Computed values

Formula & Space group & Case & Method & Average volume per atom [Å³ per atom] \\
\hline
LaLuO3 & P3m1 & +1% uniaxial strain along [0001] & r²SCAN & 14.7 \\
HfWO4 & P21/c & +1% uniaxial strain along [010] & PBE & 12.2 \\